DFT results

Cs2AgSbI6 (No. 123); PET-OMat-S (machine-learned potential); volume per atom 45.4 Å³/atom
ordered K1.5Na0.5WO3 (No. 147); HSE06@PBE; computed direct band gap 3.252 eV